WCr2PtC [P4/mmm] by r²SCAN+rVV10 -> electronic DOS in a window of about ±0.4 eV centered on the Fermi energy 0.671 states/eV per atom, maximum atom-resolved spin moment 1.833 Bohr magnetons
Re2Se3Te [#187] by rev-vdW-DF2 -> electronic DOS in a window of about ±0.4 eV centered on the Fermi energy 0.910 states/eV per atom, spin polarisation of the electronic states near the Fermi level 7.80 %, maximum atom-resolved spin moment 0.403 Bohr magnetons
TaMo3Ru10Co2 [I4/mmm], at 7.5 GPa by r2SCAN -> electronic DOS in a window of about ±0.4 eV centered on the Fermi energy 0.926 states/eV per atom
HfSbTe4 [#5] by TASK -> electronic DOS in a window of about ±0.4 eV centered on the Fermi energy 0.391 states/eV per atom
Ca8Pd5AuZn2 [#42], Fmm2 atomic arrangement with 17% mixed pairs by PBEsol -> electronic DOS in a window of about ±0.4 eV centered on the Fermi energy 0.447 states/eV per atom, energy difference ΔE with respect to the Fmm2 arrangement having 33% dissimilar-atom pairs -1.101 meV atom⁻¹
copper germanium telluride [#8] by r2SCAN -> electronic DOS in a window of about ±0.4 eV centered on the Fermi energy 0.397 states/eV per atom
La2NiAlO6 [#148], AFM, alternating (0001) planes by r2SCAN -> electronic DOS in a window of about ±0.4 eV centered on the Fermi energy 0.234 states/eV per atom, maximum atom-resolved spin moment 0.972 Bohr magnetons, total energy minus that of the run with ferromagnetic starting moments 35.94 meV per Ni atom
IrSnTe4 [C2/m], P2/m order with 0% unlike pairs by r2SCAN (remark: doubtful: the average over energy may be far from the value at the Fermi level itself, and can even change the other way) -> electronic DOS in a window of about ±0.4 eV centered on the Fermi energy 0.464 states/eV per atom
VAu2 [#63], under uniaxial strain of -4.5% in the [100] direction by HSE06 (remark: doubtful) -> electronic DOS in a window of about ±0.4 eV centered on the Fermi energy 0.315 states/eV per atom, maximum atom-resolved spin moment 2.494 Bohr magnetons, strain energy 19.25 meV atom⁻¹, uniaxial stress (tension positive) -8.935 GPa
Ag10Au2In3Bi [#47] by TM -> electronic DOS in a window of about ±0.4 eV centered on the Fermi energy 0.323 states/eV per atom
Ti3VC2P2 [#164] by r2SCAN -> electronic DOS in a window of about ±0.4 eV centered on the Fermi energy 0.427 states/eV per atom, ΔE relative to the P3m1 configuration -0.119 meV atom⁻¹
HfTiZr2Se2Te6 [#1] by HSE06+D3(BJ) -> electronic DOS in a window of about ±0.4 eV centered on the Fermi energy 0.170 states/eV per atom